First-principles data

BiSbSe<sub>3</sub> (space group Cm, #8) / rev-vdW-DF2 / mixing energy relative to Bi<sub>2</sub>Se<sub>3</sub> and Sb<sub>2</sub>Se<sub>3</sub> in the P-3m1 structure -0.748 meV per atom